First-principles data

B3LYP-D4/C-PCM with no outer waters run on [Au(C3H4N2)2]⁺(aq), linear, singlet, ligand bound by 2 ring N, protonated at ring N ×2; ligand, in any protonation state: imidazole finished: length of the bond between Au and the ring N of the ligand = 2.030 Å